DFT results

With r2SCAN, we obtain for CuNi in P-6m2 a volume per atom of 10.9 Å^3/atom.

With GFN1-xTB (tight binding), we obtain for zinc-blende AlP in F-43m a volume per atom of 21.5 Å^3/atom.